Computed values

crystal; system; theory; remark; result
fluorinated (111) surface of cubic bixbyite In₂O₃, 3.4 F atoms/nm²; ligand transfer F* + BCl3 → Cl* + BFCl2, which hands Cl to a top In atom (originally bonded to 3 O and 3 F), in-plane supercell area: 1.78 nm2; RPBE//r2SCAN+rVV10; "r2SCAN+rVV10 missed its lab check on barriers; a higher saddle may lie on the way; a lower path may exist; the barrier may be largely the molecule's release from another site"; "ΔE‡ relative to the adsorbed state 1.42 eV; apparent activation barrier relative to the separated reactants 0.91 eV; Ea,rev (from the adsorbed products) 1.47 eV; overall barrier including desorption (largest rise from any state to a later one) 1.42 eV"
clean Si(001)-2×1 at an in-plane strain of +1.5%; "reaction Al (second layer) + Si (top layer) → Al (top layer) + Si (second layer) (direct exchange between the top two layers; the two bonded atoms swap places directly, with no adatom or vacancy to help), 2.44 nm² simulation cell"; r2SCAN+rVV10; "not checked against measurements; a bare dimer is flat rather than buckled in some state; on this stretched face a flat dimer may be lower"; "energy barrier 1.69 eV; reverse barrier 2.10 eV"
a-Ta₂O₅ (4.7 OH/nm²); reaction Ru(acac)2(CO)2 → Ru(acac)(CO)2* + acac* (Ru(acac)2(CO)2 = bis(acetylacetonato)dicarbonylruthenium), 1.27 nm² periodic slab model; optB88-vdW//r2SCAN+rVV10; "r2SCAN+rVV10 missed its lab check on barriers; crowded by its periodic images; from a constrained structure, not a true saddle; one patch of a glass that a learned potential made; the slab has a lower form"; ΔE‡ (from the adsorbed state) 2.05 eV
otherwise Cl-covered Si(001)-2×1; "reaction SiH2(g) → SiH2* (addition to dangling bonds; the Si atom bridges the two sites) at the two atoms of one dimer (bare Ge and bare Ge), 2.36 nm² cell"; r2SCAN+rVV10; "this method missed its lab check on barriers; no saddle was found"; activation barrier from the start of the path 0.00 eV
Al(111) at a terrace loading of 0.9 H/nm²; etch step *Al + *H → AlH(g) (the Al is an adatom, and takes H from the terrace), in-plane supercell area: 1.10 nm2; r2SCAN+rVV10; "not checked against measurements; the saddle may be that of another motion"; "reaction barrier 0.13 eV; Ea,rev (from the adsorbed products) 0.47 eV; overall barrier including desorption (largest rise from any state to a later one) 2.25 eV"
fluorinated (1̄11) surface of monoclinic ZrO₂ with 18.0 F atoms per nm²; ligand transfer F* + TiCl4 → Cl* + TiFCl3, which hands Cl to a top Zr atom (originally bonded to 5 F and 3 O), in-plane supercell area: 1.33 nm2; rev-vdW-DF2//r2SCAN+rVV10; "r2SCAN+rVV10 missed its lab check on barriers; a higher saddle may lie on the way; a lower path may exist; the starting site has a lower form; the surface is metastable, as it has a lower form"; "ΔE‡ relative to the adsorbed state 0.61 eV; apparent activation barrier relative to the separated reactants 0.10 eV; Ea,rev (from the adsorbed products) 0.28 eV"
hydroxylated m-HfO₂(1̄11) (2.3 terminal OH nm⁻², 2.3 bridging OH nm⁻²); reaction O-H* + SiMe3Cl → O-SiMe3* + HCl (first ligand exchange), 1.31 nm² simulation cell; RPBE//r2SCAN+rVV10; "r2SCAN+rVV10 missed its lab check on barriers; a lower path may exist; the saddle may be that of another motion"; "activation energy referenced to an intermediate 0.82 eV; relative energy of the transition state (zero = separated reactants) 1.28 eV; reverse activation energy from an intermediate 1.40 eV; overall energy barrier including desorption (largest rise from any state to a later one) 1.28 eV"
Si(100)-(2×1), with one H on each dimer atom; reaction Si-H* + PCl3 → Si-Cl* + PHCl2, 1.18 nm² cell; rev-vdW-DF2//r2SCAN+rVV10; r2SCAN+rVV10 missed its lab check on barriers; "ΔE‡ (from the adsorbed state) 1.10 eV; ΔETS (vs. separated reactants) 0.78 eV"
bare Ru(0001); "reaction SiMe2(nOct)(NMe2) → C12H28NSi* + H* (by C-H scission; SiMe2(nOct)(NMe2) = (dimethylamino)dimethyl(octyl)silane), 1.57 nm² cell"; rev-vdW-DF2//r2SCAN+rVV10; "r2SCAN+rVV10 missed its lab check on barriers; crowded by its periodic images"; "ΔE‡ (from the adsorbed state) 0.32 eV; ΔETS (vs. separated reactants) -1.55 eV"
OH-terminated SiO₂(101) (α-cristobalite, single silanols, 4.9 OH nm⁻²); etch step (*O)3SiH + HCl(g) → (*O)2SiHCl + *OH (HCl breaking the Si-O back bond), lateral cell size: 1.63 nm²; HSE06-D3(BJ)//r2SCAN+rVV10 with a CCSD(T) cluster correction; r2SCAN+rVV10 missed its lab check on barriers; "intrinsic activation barrier (referenced to the adsorbed reactants) 1.67 eV; transition state energy ETS referenced to the free reactants 1.19 eV; reverse barrier 0.46 eV"
a-Al₂O₃ (7.2 OH/nm²); "reaction C6H5S* + H* → PhSH at a full inhibitor layer of benzenethiol (bound by PhSH + OH* → C6H5S* + H2O; 2.7 per nm²), 1.11 nm² periodic slab model"; ωB97M-V//r2SCAN+rVV10; "r2SCAN+rVV10 missed its lab check on layers' densities and losses; one patch of a glass that a learned potential made; the reference surface relaxed to a lower form; the slab has a lower form"; "energy barrier 0.44 eV; energy of reaction to the adsorbed products -0.15 eV"
clean AlAs(110); "reaction AsH3(g) → AsH2* + H* (dissociative adsorption; AsH2 goes to the Al atom and H to the As atom) at two bonded surface atoms (bare Al and bare As), 1.36 nm² cell"; ωB97M-V//r2SCAN+rVV10; "r2SCAN+rVV10 missed its lab check on barriers; a higher saddle may lie on the way"; "transition-state energy relative to the adsorbed state 1.44 eV; relative energy of the transition state (zero = separated reactants) 0.61 eV; reverse barrier 0.89 eV"
clean Si₀.₂₅Ge₀.₇₅(001) 2x1; reaction BH3(g) → BH2* + H* (dissociative adsorption) at the two atoms of one dimer (bare Si and bare Si), 2.51 nm² simulation cell; r2SCAN+rVV10; "this method missed its lab check on barriers; one random arrangement of the alloy"; "transition-state energy relative to the adsorbed state 0.09 eV; relative energy of the transition state (zero = separated reactants) -2.08 eV; reverse barrier 0.02 eV"
amorphous SiBCN with 8 at.% H (Si₂₈B₂₄N₅₄C₈H₁₀ model); reaction B-N + NH3 → B-NH2 + H-N of one molecule with one B-N bond, avg. over 3 typical bond sites; rev-vdW-DF2 on r2SCAN+rVV10 geometries; "barely checked against measurements; the glass is a bond-switching model; this glass's gap and easiest reactions may be those of defects; probably about 0.2 eV too low, to judge by coupled cluster on molecules; at some sites the attacked bond doesn't fully break; at some sites it includes the molecule's move from another atom, where it may react more easily"; activation energy relative to the molecule's lowest-energy state next to the bond 2.28 eV
bilayer-stepped 4H-SiC(0001̄), otherwise H-saturated; "reaction SiH3* + H* → SiH2* + H2(g) (elimination from an adsorbed fragment; the group's H leaves with the other site's H) at two neighbouring atoms of a step's edge (Si-SiH3 and Si-H), 2.62 nm² simulation cell"; HSE06-D3(BJ)//r2SCAN+rVV10 with a ωB97M-V cluster correction; not checked against measurements; "energy barrier 3.31 eV; activation energy of the reverse reaction starting from the adsorbed products 1.74 eV"
pristine (100) surface of TiN; "reaction Ru(dmbd)(CO)3 → Ru(CO)3* + dmbd* (Ru(dmbd)(CO)3 = tricarbonyl(2,3-dimethylbutadiene)ruthenium) at a full inhibitor layer of aniline (bound by aniline → C6H6N* + ½ H2; 4.5 per nm²), 1.78 nm² periodic slab model"; optB88-vdW//r2SCAN+rVV10; "not checked against measurements; from a constrained structure, not a true saddle; its electronic state is in doubt; the inhibitors move aside, over an unknown barrier"; ΔE‡ (from the adsorbed state) 6.02 eV
bare Ge(100), with buckled dimers (p(2×2)); reaction SiCl4 → SiCl3* + Cl*, 1.28 nm² cell; rev-vdW-DF2//r2SCAN+rVV10; "r2SCAN+rVV10 missed its lab check on barriers; a lower path may exist"; "ΔE‡ (from the adsorbed state) 0.45 eV; ΔETS (vs. separated reactants) 0.06 eV"
bare Mo(110); "reaction MoCl5 → MoCl4* + Cl* at a full inhibitor layer of butylphosphonic acid (bound by BuPO3H2 → PC4H10O3* + ½ H2; 5.9 per nm²), less one molecule per cell,, 1.54 nm² cell"; rev-vdW-DF2//r2SCAN+rVV10; "not checked against measurements; an unconfirmed saddle; the adsorbed precursor is ionized, so this holds only at about one per cell; the inhibitors move aside, over an unknown barrier; the reference layer relaxed to a lower form"; ΔE‡ (from the adsorbed state) 1.41 eV
a-TiO₂ (4.1 OH/nm²); "reaction C6H6N* + H* → aniline at a full inhibitor layer of aniline (bound by aniline + OH* → C6H6N* + H2O; 2.7 per nm²), 1.46 nm² periodic slab model"; r2SCAN+rVV10; "this method missed its lab check on layers' densities and losses; one patch of a glass that a learned potential made"; "energy barrier 0.55 eV; energy of reaction to the adsorbed products -0.29 eV; energy of reaction to the separated products 1.14 eV; energy cost of desorbing the volatile by-product 1.43 eV"
clean Si(001)-(2×1); "reaction GeH4(g) → GeH3* + H* (dissociative adsorption; GeH3 goes to the Ga atom and H to the Si atom) at the two atoms of one dimer (bare Si and bare Ga), 2.36 nm² simulation cell"; r2SCAN+rVV10; this method missed its lab check on barriers; "transition-state energy relative to the adsorbed state 0.57 eV; relative energy of the transition state (zero = separated reactants) 0.17 eV; reverse barrier 1.79 eV; maximum uphill energy along the reaction pathway, from any state to any later one 0.57 eV"
hydrogen-passivated silicon (001) 2×1 surface at −3.0% strain parallel to the surface; "reaction Sn (second layer) + Si (top layer) → Sn (top layer) + Si (second layer) (direct exchange between the top two layers; the two bonded atoms swap places directly, with no adatom or vacancy to help), 2.22 nm² simulation cell"; rev-vdW-DF2//r2SCAN+rVV10; not checked against measurements; "energy barrier 2.12 eV; reverse barrier 2.21 eV"
amorphous MoO₃ with 4.1 OH/nm² (model of the native oxide on Mo); reaction O-H* + HfCp2Me2 → O-Hf(C5H5)Me2* + CpH (HfCp2Me2 = bis(cyclopentadienyl)dimethylhafnium), 1.46 nm² periodic slab model; r2SCAN+rVV10; "this method missed its lab check on barriers; from a constrained structure, not a true saddle; one patch of a glass that a learned potential made"; "ΔE‡ (from the adsorbed state) 1.00 eV; ΔETS (vs. separated reactants) 0.08 eV"
β-Si3N4(0001) with 6.0 NH2 and 6.0 NH per nm²; "etch step (*N)2(*NH)Ge(NH2) + HF(g) → (*N)2(*NH)GeF + NH3(g) (HF replacing NH2; Ge in place of the reacting Si atom), 1.50 nm² cell"; HSE06-D3(BJ)//r2SCAN+rVV10 with a ωB97M-V cluster correction; "r2SCAN+rVV10 missed its lab check on barriers; a higher saddle may lie on the way; the saddle covers only a later part of the step"; "intrinsic activation barrier (referenced to the adsorbed reactants) 0.97 eV; transition state energy ETS referenced to the free reactants 0.29 eV"
clean Cu(111); reaction aniline → C6H6N* + H* (by C-H scission), 0.88 nm² periodic slab model; optB88-vdW//r2SCAN+rVV10; r2SCAN+rVV10 missed its lab check on barriers; "ΔE‡ (from the adsorbed state) 1.61 eV; ΔETS (vs. separated reactants) 0.65 eV"